Simulation summary

1. missing O atom with H added, near the boundary of amorphous Al$_2$O$_3$ on amorphous InGaZnO$_4$, 0.4 Å into the amorphous Al2O3 from interface 2: r2SCAN (remark: one site in one model; the passivant doesn't stay bonded at the defect; this method missed its lab check) d(O-H), q = +3 0.970 Å, harmonic O-H stretch wavenumber, charge state +3 3667 1/cm, O-H stretching-mode wavenumber including anharmonicity, charge state +3 3487 1/cm, harmonic O–deuterium stretch wavenumber, q = +3 2670 1/cm, anharmonic ν(O-D), q = +3 2573 1/cm
2. complex of a Ga vacancy and 3 added H near the a-HfO$_2$/a-InGa$_3$Zn$_2$O$_8$ interface, 3.0 Å into the amorphous InGa3Zn2O8 from interface 1: r2SCAN (remark: one site in one model; this method missed its lab check) d(O-H), q = 0 0.995 Å, harmonic O-H stretch wavenumber, charge state 0 3122 1/cm, O-H stretching-mode wavenumber including anharmonicity, charge state 0 2749 1/cm, harmonic O–deuterium stretch wavenumber, q = 0 2273 1/cm, anharmonic ν(O-D), q = 0 2080 1/cm
3. an O vacancy with added H near the interface of amorphous SiO2 on amorphous InGaZnO4 (model 2), 3.2 Å into the amorphous InGaZnO4 from interface 1: r2SCAN (remark: one site in one model; the passivant doesn't stay bonded at the defect; this method missed its lab check) d(O-H), q = +3 0.980 Å, harmonic O-H stretch wavenumber, charge state +3 3487 1/cm, O-H stretching-mode wavenumber including anharmonicity, charge state +3 3256 1/cm, harmonic O–deuterium stretch wavenumber, q = +3 2538 1/cm, anharmonic ν(O-D), q = +3 2417 1/cm
4. an O vacancy with added H near the interface of amorphous Al2O3 on amorphous In3GaZn2O8, 0.4 Å into the amorphous In3GaZn2O8 from interface 1: r2SCAN (remark: one site in one model; the passivant doesn't stay bonded at the defect; its depth differs with its charge; this method missed its lab check) d(O-H), q = +3 0.965 Å, harmonic O-H stretch wavenumber, charge state +3 3767 1/cm, O-H stretching-mode wavenumber including anharmonicity, charge state +3 3592 1/cm, harmonic O–deuterium stretch wavenumber, q = +3 2743 1/cm, anharmonic ν(O-D), q = +3 2649 1/cm